Computed values

mono-F-terminated Si(100)-(2×1) (one F bonded to each dimer atom), etch step (*Ge)SiF3 + F2(g) → *GeF + SiF4(g) (F2 breaking the last Si-Ge back bond; once the site has reacted with 2 F2; Ge in place of two of the site's Si neighbours), surface unit cell of 1.18 nm²
functional: HSE06-D3(BJ)//r2SCAN+rVV10
remark: not checked against measurements
energy of the separated products relative to the separated reactants: -6.66 eV

pristine W(110), reaction HfCl4 → HfCl3* + Cl* at a full inhibitor layer of N,N-dimethylaniline (bound by PhNMe2 → C8H10N* + ½ H2; 2.0 per nm²), less one molecule per cell,, 1.48 nm² surface unit cell
functional: optB88-vdW//r2SCAN+rVV10
remark: not checked against measurements
reaction energy from the separated reactants to the adsorbed products: -2.91 eV

otherwise H-covered Si/Ge(001)-(2×1) with 1 ML Si, reaction Cl* + H* → HCl(g) (recombinative desorption; both atoms leave one Si atom) with both atoms from the first of two neighbouring top atoms that aren't dimerised (SiH-Cl and SiH-H), surface cell area 2.56 nm²
functional: HSE06-D3(BJ)//r2SCAN+rVV10 with a ωB97M-V cluster correction
remark: not checked against measurements
reaction energy ΔE_r to the isolated products: 2.56 eV
ΔE(ads. products), pre-desorption reaction energy: 2.38 eV
desorption energy E_des (gaseous product): 0.18 eV

surface step Al(C2H5)3F* + TiF3* → Al(C2H5)2F* + Ti(C2H5)F3* on the aluminum-terminated (110) face of Al3Ti
functional: r2SCAN+rVV10//rev-vdW-DF2
remark: this method puts whole depositions too far uphill; may include the slab's own magnetism
reaction energy E_rxn, non-interacting separate adsorbates: -0.82 eV